DFT results

BaPdAgIn2 (space group I4mm) | DFT-PBEsol | energy of formation: -0.42 eV/atom
PtNiGeSi (space group P21), +2% biaxial strain in the (100) plane | DFT-PBEsol | volume: 14.0 Å³/atom
ScNbGe2Te2 (space group P4mm) | PET-OMat-S (machine-learned potential) | energy of formation: -0.59 eV/atom
HfCoAl (space group Amm2) | DFT-PBE | lattice constant a: 8.071 Å | lattice constant b: 5.151 Å | lattice constant c: 8.772 Å
CoPd (space group P3m1), +0.75% uniaxial strain along [1-100] | DFT-PBEsol | mean transverse strain: -0.219 %
diamond cubic tin | DFT-PBEsol | energy relative to the β-tin structure: 24.64 meV/atom
In2NAs (space group P-4m2) | DFT (LDA) (remark: doubtful) | density of states within about 0.2 eV of the Fermi level: 0.151 states/eV per atom
Eu2SSe (space group R-3m) | r2SCAN+rVV10 | calculated band gap: 0.00 eV